DFT results

Compound; System; Functional; Remark; IR intensity per cell with the field normal to the surface [km/mol]
(101) surface of α-cristobalite SiO2 with 4.9 Q³ silanols/nm²; "band of the Hf-O stretch of OH bonded to Hf (mixed with the Hf-O stretch of O bonded to Hf and Si; the lower in wavenumber of 2 such; one mode per cell) at the reacting site after the step Hf-O-H* + SiH(NMe2)3 → Hf-O-SiH(NMe2)2* + HNMe2 (earlier: HfCl4 binds at O-H and loses Cl as HCl, then H2O replaces the grafted group's Cl with OH, releasing HCl (three times)), 1.6 nm² cell"; GGA-PBEsol; "not checked against measurements; the product may have lower forms; less sure, as it couples to atoms that were held"; 28